low-density a-InGaZnO4 (ρ = 5.53 g/cm³), Zn atom (bonded to 3 O and 1 H; to 4 O without the defect; 1.83 Å from the defect) at interstitial H (charge -1; as H on metal; nearest metals Ga at 1.7 Å, Zn at 1.8 Å, Zn at 2.1 Å, Zn at 3.3 Å and Ga at 3.7 Å) | DFT-r2SCAN (remark: such values missed their lab check; a learned potential made the glass; usually not the lowest form at this charge; includes a lasting rearrangement of the glass) | zinc-67 quadrupolar coupling C_Q 30.5 MHz | quadrupolar asymmetry parameter ηQ 0.57